DFT results

We ran HSE12s on Pt2NiGa (P4/mmm) (+2.25% shear strain between [001] and [100]) (remark: doubtful: the cells may be in different spin or electronic states, so their differences needn't come from the stated change) and found that its net moment is 0.42 μB per atom. We ran ωB97X on orthorhombic BeHgZnS3 (Imm2, No. 44) ((100)-plane biaxial strain: +1.5%, cell clamped out of plane) and found that its calculated band gap is 6.99 eV. When orthorhombic Zn2SiO4 (Cmc21, No. 36) is calculated with SevenNet-0+D3(BJ) (machine-learned potential), the highest zone-centre vibration of the computed cell is 784.0 cm⁻¹. We ran PET-MAD-S 1.6 (machine-learned potential) on rhombohedral Ti4VMo3C4 (R3m, No. 160) (remark: without LO-TO splitting) and found that its top optical phonon is 767 cm⁻¹.